1. ZnCr2O4 (Fd-3m): r²SCAN+D4 (remark: the highest polar mode's) TO phonon at Γ 613 cm⁻¹
2. zinc blende ZnSe: revTPSS TO phonon at Γ 199 cm⁻¹; vs observed: zone-centre TO phonon = 208 cm⁻¹ (cubic)
3. perovskite potassium magnesium fluoride: revPBE+D3 (remark: the highest polar mode's) TO phonon at Γ 437 cm⁻¹
4. KTaO3 (Pm-3m): PBE0 (remark: the highest polar mode's) TO phonon at Γ 529 cm⁻¹